Simulation summary

crystal & symmetry & functional & D_calc [g/cm3] & energy above the lowest-energy combination of other phases [meV/atom] & E_coh [eV per atom] & density of states at the Fermi level [per eV per atom] \\
\hline
Ti6SnBi & Amm2 & DFT (r2SCAN) & 6.88 & 22 & 4.45 & 0.51 \\